1. V_Ga close to the coherent Al0.25Ga0.75N/GaN(0001) heterointerface, Al0.25Ga0.75N strained to GaN, d = 1.6 Å from interface 2 into GaN, (000-1) N-face of GaN abutting Al0.25Ga0.75N, NN: 4 N: HISS (remark: one site in one model; a metastable level in HSE06; the defect moves or rebonds away from this site; the same calculation in HSE06 missed its lab check) energy of the +3/+2 transition level relative to the valence-band edge of GaN 1.63 eV
2. C_Ga defect near the interface of Si3N4 with the polar faces of GaN, 3.7 Å from the Si3N4/Ga-face GaN(0001) interface (interface 1), on the GaN side: r2SCAN (remark: one site in one model; the same calculation in HSE06 missed its lab check) energy of the +2/+1 transition level relative to the valence-band edge of GaN 0.32 eV, energy of the +1/0 transition level relative to the valence-band edge of GaN 2.08 eV
3. N_O defect near the interface of SiO2 with the polar faces of GaN, GaN(000-1)/a-SiO2, N face, interface 2, 1.2 Å into a-SiO2, site coordinated by 2 Si: HISS (remark: one site in one model; a metastable level in HSE06; includes a wider rearrangement of the stack; not converged with the cell's size; the same calculation in HSE06 missed its lab check) energy of the +1/0 transition level relative to the valence-band edge of GaN 2.88 eV
4. N-on-O substitution close to the Al2O3/GaN(0001) heterointerface, 0.8 Å into amorphous Al2O3 from interface 1, Ga face (0001) of GaN against Al2O3, site bonded to 2 Al + 1 Ga: r2SCAN (remark: one site in one model; the same calculation in HSE06 missed its lab check) energy of the +1/0 transition level relative to the valence-band edge of GaN 0.23 eV, energy of the 0/-1 transition level relative to the valence-band edge of GaN 0.78 eV